RPBE gives the tetragonal Rh₂SrGe₂(100) surface (I4/mmm, No. 139) (slab: large) a RPBE Ead(CO) of -1.682 eV.
r2SCAN meta-GGA predicts that orthorhombic Mo₅Ta₇ (Cmmm, No. 65) has a net magnetic moment μ of 0.00 Bohr magnetons per atom.
r²SCAN+D4 predicts that monoclinic ScSbS₃ (P2₁/m, No. 11) has a bulk modulus B of 34 GPa.
r²SCAN+rVV10 predicts that tetragonal AlGaZnS₄ (I4̄, No. 82) has a net magnetic moment μ of 0.00 Bohr magnetons per atom.
RPA, on RPBE's structures predicts that the tetragonal In₂Mg₂Sr(112) surface (I4/mmm, No. 139) (sites: 1) has a chlorine adsorption energy in the random phase approximation of -2.54 eV, a RPA adsorption energy of OH of -2.12 eV and an E_ads(Cl) − E_ads(OH) (RPA) of -0.43 eV.
r²SCAN+U predicts that Li4Mn3Ti5O16 (Cm) has a bulk modulus B of 136 GPa.
r2SCAN meta-GGA predicts that the tetragonal Ga₂Pt₄Ca(101) surface (P4₂/mnm, No. 136) has a surface formation energy of 1.47 J/m².
r2SCAN meta-GGA gives SmMnSi (P4/nmm) an average volume per atom of 20.3 Å^3/atom.
r2SCAN meta-GGA predicts that the orthorhombic Ni₂Sc₆Ge(010) surface (Immm, No. 71) (treated as non-magnetic) has a surface formation energy of 1.47 J/m².
r2SCAN meta-GGA gives the monoclinic CuNa₄TeO₆(101̄) surface (P2/c, No. 13) a surface formation energy of 0.76 J/m².
r²SCAN+rVV10 gives chalcopyrite MgSiAs₂ a formation energy from the elements of -0.41 eV/atom.
r2SCAN meta-GGA predicts that Clᵢ in tetragonal Zr₃Ge (P4₂/n, No. 86) has an interstitial chlorine binding energy of 1.27 eV, a relaxation volume of one Cl interstitial of 15.3 Å³ and a change in total cell magnetisation on addition of one chlorine atom of 0.25 μ_B.
PBE0 predicts that rhombohedral In₈Sc₇AuF₄₈ (R3̄, No. 148) (remark: the magnetic order is undecided) has a maximum on-site magnetic moment of 1.12 μ_B and a saturation magnetization of 0.02 T.
DFT (PBEsol) predicts that Siᵢ in hexagonal Sc₂GeN (P6₃/mmc, No. 194) has an interstitial silicon binding energy of -0.76 eV, a relaxation volume of one Si interstitial of 12.4 Å³ and a change in total cell magnetisation on addition of one silicon atom of 0.00 μ_B.
HSE06, as a correction to r²SCAN+rVV10 gives the orthorhombic MoRb₂F₈(011) surface (Pnma, No. 62) (remark: about 0.4 eV more on a face of like energy; the crystal distorts in a learned potential) an E_vac − E_VBM (HSE06) of 8.88 eV and an EA (HSE06, most stable surface) of 4.55 eV.
r2SCAN meta-GGA gives the monoclinic Nb₅HfC₄(100) surface (C2/m, No. 12) an electron work function of 4.20 eV.